DFT results

PET-MAD-S 1.6 (machine-learned potential) predicts that BaCuZnGa2 (I-4m2) has an E_f of -0.3 eV per atom. HSE predicts that Cu2ZnGeTe4 (I-4) (remark: doubtful: it includes the strain energy of another functional's geometry) has an E_f of -0.3 eV per atom.